crystal & functional & calculated E$_g$(bottom layer) [eV] & calculated E$_g$(top layer) [eV] \\
\hline
vertical Mg(OH)$_2$/MoSeTe heterostructure of monolayers & HSE06 with r2SCAN's spin-orbit shift & 1.59 & 4.69 \\